Crystal & Symmetry & Case & Theory & Remark & Result \\
\hline
amorphous multicomponent oxide with In, Ga and Zn cations in a mole ratio of 1:4:1 & - & Ga atom (bonded to 5 O at 1.89 to 2.08 Å), sample 6, generated by quenching, no defect introduced & DFT (r2SCAN) & such values missed their lab check; a learned potential made the glass; the sign means little, as η is near 1 & NQCC C_Q for Ga-71 10.1 MHz; ηQ 0.97 \\
the reaction ScBr3* → ScBr2* + Br* on Al/Sc-terminated Al3Sc(111) precovered with 3.4 CH3CH(CH2)CH3 per nm² & - & 1.16 nm² cell & harmonic transition-state theory on rev-vdW-DF2 & this method missed its lab check on clean surfaces' barriers; the layer rearranges into a higher form than its reference, and a lower one may exist; the barrier may be too high, as the path starts above the reactants' lowest state; the saddle has no imaginary mode on a rigid slab; may be too fast, as any rise to the separated fragments isn't counted & log10 of the forward rate constant in s⁻¹ at 200 °C 6.2; log10 of the forward rate constant in s⁻¹ at 300 °C 7.2; log10 of the forward rate constant in s⁻¹ at 400 °C 8.0 \\
interstitial hydrogen in amorphous indium tin zinc oxide (In:Sn:Zn = 1:1:1) & - & site-averaged & HISS & a learned potential made the glass; not checked against measurements & (+1/-1) CTL below the CBM (hydridic H only at charge -1) -0.83 eV \\
cubic yttrium(III) oxide & No. 206 & Al_Y–F_O center, ground-state configuration in each charge state & hybrid DFT (HSE06) & not checked against measurements & relaxation volume in charge state 0 -10.1 Å³ \\
Co(0001) surface, no adsorbates or surface termination groups & - & reaction NH3 → NH2* + H* (dissociative adsorption), 0.84 nm² supercell & r2SCAN+rVV10 & not checked against measurements & pre-reaction adsorption energy, negative when bound -0.97 eV; energy of the product relative to the separated reactants -0.94 eV; reaction energy ΔE, separated reactants → product, at the most favorable site found -1.11 eV \\
β-Si3N4(0001) with 6.0 F and 6.0 NH per nm² & - & recoil ejection of NH from the surface, kick 25° from the outward normal at a random open azimuth to the group NH as a whole, which has 2 N-Si bonds to the surface and whose N lies 1.32 Å below the highest atom, 1.50 nm² cell at 0 K, one trajectory after a recoil of 11.47 eV & r2SCAN molecular dynamics & - & maximum restoring force on NH 8.41 eV/Å; NH rise at max. force 0.8 Å; NH exit angle relative to the normal as it clears the surface 13 deg; in-plane translational energy of NH on leaving the surface 0.09 eV; E_kin (rot. + vib.) of the outgoing NH as it escapes the surface 0.31 eV; kinetic energy of the substrate when the NH group clears the surface 1.56 eV \\
amorphous multicomponent oxide with In, Ga and Zn cations in a mole ratio of 4:2:3 & - & Ga atom (bonded to 4 O; 3.04 Å from the defect) at an O vacancy with one H 2.2 Å away (charge -1; as H on metal; the missing O was bonded to 1 In, 1 Ga and 2 Zn; the metals nearest to the vacant site are Zn at 1.4 Å, Ga at 1.5 Å, Zn at 2.0 Å, In at 2.4 Å and Zn at 3.4 Å) & DFT (r2SCAN) & such values missed their lab check; a learned potential made the glass; it may ionize in a larger cell; metals trap two of the electrons, and in HSE06 such forms are almost never as stable as charge +1 & NQCC C_Q for Ga-71 -16.6 MHz; ηQ 0.69 \\
otherwise Cl-covered Ge(001)-2×1 & - & gain peak (mostly the symmetric Si-H stretch of SiH3 bonded to Ge) in the infrared difference spectrum (after less before, reacting groups only, field normal to the surface, 20 cm-1 line width) of the step SiH4(g) → SiH3* + H* (at the two atoms of one dimer (bare Ge and bare Ge)), 2.6 nm² cell & r2SCAN+rVV10 & not checked against measurements; the product may have lower forms & per-cell gain in infrared absorption intensity, given as that of one equally tall line 11 km/mol \\
perovskite cell of 8 SrTiO3 units with co-substitution of 2 Sr by Nd and 2 Ti by Al & - & Cm (No. 8), one SQS, σij = 0 & r2SCAN+rVV10 & not checked against measurements & mean bond distance around Al 1.922 Å; shortest bond distance involving aluminum 1.919 Å; ECN of Al 6; maximum displacement of aluminum atoms from their ideal sites 0.01 Å; maximum displacement of oxygen atoms from their ideal sites 0.42 Å \\
beta-gallia & - & Cl_O–Mg_Ga center, ground-state configuration in each charge state & HSEsol & not checked against measurements & relaxation volume in charge state 0 11.6 Å³; biaxial strain coefficient of the formation energy, (001) plane, tensile strain positive, charge state q = 0 -147 meV/%; dE_f/dε (uniaxial stress ∥ [100], tensile ε > 0, q = 0) -28 meV/% \\
hydroxylated wurtzite ZnO(0001), with 5.6 bridging OH per nm² & - & surface Zn atom (bonded to 4 O; 1.4 Å below the adsorbate-free surface's top heavy atom) beside intact adsorbed SiMe3(NMe2), coverage 0.92 per nm² & r2SCAN+rVV10 & the slab has an unscreened polarization field; a bond of the surface opens & shortest Zn-O bond distance 1.94 Å; maximum Zn–O bond length 2.13 Å \\
hydroxylated (-111) face of monoclinic-phase HfO2 bearing 2.3 terminal and 2.3 bridging OH groups per square nanometer & - & surface Hf atom (bonded to 6 O, and to N of the adsorbate; 1.5 Å below the adsorbate-free surface's top heavy atom) beside the adsorbed product of the step O-H* + O-Zr(NMe2)3* → (O)2Zr(NMe2)2* + HNMe2 (earlier: Zr(NMe2)4 binds at O-H and loses NMe2 as HNMe2), surface coverage 0.76 nm⁻² & HSE06 ΔSCF on r2SCAN+rVV10 geometries & its lab check passed, but had no case like this; its calibration, in a metal, may not carry over; the product may have lower forms; less sure for a transition metal in a compound & binding energy Eb of the hafnium 4f7/2 level with respect to the vacuum level of the surface without adsorbates (calibrated to one measured line) 21.24 eV \\
otherwise clean InN(10-10) & - & reaction H2O(g) + CH3* → OH* + CH4(g) (exchange with a surface group; the molecule's H atom bonds to the surface group's C atom, and the rest of the molecule stays on the surface) at a surface In atom, a neighbouring N bears H, 1.61 nm² cell & RPBE//r2SCAN+rVV10 & not checked against measurements & pre-reaction adsorption energy, negative when bound -0.38 eV; overall reaction energy, from separated reactants to separated products -0.63 eV; energy of the adsorbed products relative to the separated reactants, before desorption -0.53 eV; product desorption energy -0.11 eV \\
NiSi2 & Fm-3m & Ir migration by the interstitial mechanism & DFT (r2SCAN) & not checked against measurements & barrier to long-range 3D migration 3.51 eV; solution energy at the highest saddle point, relative to bulk Ir 3.68 eV \\
3C-gallium(III) phosphide & - & O_P–Si_Ga center, charge 0, Cs symmetry, local vibrational mode: the highest of 6, shared by the defect's Si and O & PBEsol at r2SCAN's lattice & - & ω_harm (64-site cell, 1 k-point) 842 cm⁻¹ \\
amorphous SiO2 with 4.1 OH per nm² & - & etch step (*O)2SiF(OH) + HCl(g) → (*O)2SiClF + H2O(g) (HCl replacing OH), at a site where one Si atom starts bonded to F at 1.59, O at 1.59, O at 1.61, O at 1.63 Å, 1.45 nm² cell & RPBE//r2SCAN+rVV10 & not checked against measurements; one patch of a glass that a learned potential made; one site of one small amorphous model; the reference surface relaxed to a lower form; the surface is metastable, as it has a lower form & binding energy of the reactant on the surface before reaction (negative if bound) -0.15 eV \\
Be-Ge co-doped wurtzite GaN with 16.7% Be and 16.7% Ge on the cation sites & - & zero stress, single Ga32Be8Ge8N48 SQS, monodomain state & DFT (LDA) & not checked against measurements & elastic modulus C11 369 GPa; elastic modulus C12 128 GPa; elastic modulus C13 95 GPa; elastic modulus C33 409 GPa; elastic modulus C44 101 GPa \\
amorphous In-Ga oxide (In:Ga = 3:1) & - & O atom (bonded to 3 In and 1 Ga; 2.85 Å from the defect) at an O vacancy (charge +2; the missing O was bonded to 4 In; nearest metals In at 2.5 Å, In at 2.6 Å, In at 2.7 Å, In at 2.8 Å and Ga at 2.9 Å) & HSE06 on r2SCAN geometries & such values missed their lab check; a learned potential made the glass; the sign means little, as η is near 1 & nuclear quadrupole coupling constant C_Q of ¹⁷O 3.01 MHz \\
pre-reaction complex of the gas-phase protolysis NiClI + HI → NiI2 + HCl & - & multiplicity = 3 & PW6B95-D3(BJ)//ωB97X-D3(BJ) & not checked against measurements & enthalpy relative to the separated reactants at 298 K -41.1 kJ mol⁻¹ \\
Mo2C (molybdenum hemicarbide) & No. 60 & point defect Fe_Mo, element-rich limits at μi = μi(pure element) or where a vacancy formation energy reaches zero, other compounds neglected & PBEsol on r2SCAN geometries & not checked against measurements & Fe impurity formation energy in the Mo-rich limit, referenced to bulk Fe 0.93 eV; Fe impurity formation energy in the C-rich limit, referenced to bulk Fe 0.62 eV \\
Bi (elemental bismuth) & No. 166 & cleavage fracture on (10-11) planes, A7 phase, cleavage across the 2.01 Å interlayer gap & RPBE on rescaled r2SCAN geometries & not checked against measurements & unrelaxed cleavage energy (total for both faces) 0.902 J m⁻²; ideal cleavage strength (rigid separation, estimated at the opening where the r2SCAN stress peaks) 5.28 GPa \\
layer of atomic N on the Si-terminated MnP-type RhSi(011) surface & - & b < a < c convention, N loading 5.1 atoms/nm² & r2SCAN+rVV10 on rescaled rev-vdW-DF2 geometries & the same calculation in rev-vdW-DF2 missed its lab check on pure metals; metastable, as a structure with another adatom moved lies lower & integral adsorption energy per N atom relative to gaseous NH3 − 3/2 H2, negative if exothermic 1.63 eV \\
ZrF3-NH2 + H2O2 reaction (aq, Zr–N cleavage, O–O retained, cluster model of oxidized Zr nitride surface) & - & with 3 extra explicit water molecules and 1 M etchant, route where the new group first attaches to the metal & r2SCAN-D4/SMD//B3LYP-D4 & this method missed its lab check; the metal has fewer neighbors than in many solids, so may react far more easily than its film; the metal may hold too few waters; ωB97M-V's barriers on metals are below measured ones & activation free energy at 25 °C (largest rise from the reactants or any earlier minimum) 51.6 kJ mol⁻¹; base-10 logarithm of the per-bond Eyring rate in s⁻¹ at 25 °C and an etchant concentration of 1 mol L⁻¹ 3.8 \\
aqueous conversion of [Ni(HO2)(H2O2)(O2)(H2O)3] (octahedral, quartet, ligand bound by 2 O and 1 OH, protonated at O ×2 and coordinated O) to [Ni(HO2)(H2O2)(O2)(H2O)2] (octahedral, doublet, ligand bound by 3 O and 1 OH, protonated at O ×2 and coordinated O) & - & balanced by liquid water; ligand, in any protonation state: peroxide & r2SCAN-D4/SMD//B3LYP-D4 with no outer waters & not checked against measurements; a ligand is largely a radical, so the oxidation state is only formal & ΔG⦵ at 25 °C 23.5 kJ mol⁻¹ \\